First-principles data

B3LYP predicts that Sn2PtSSe5 (P3m1) (at 6 GPa) (remark: doubtful: the step to a band edge, which was taken from another method's bands, may not hold here) has a theoretical smallest valence-to-conduction band gap at the same k-point of 1.975 eV.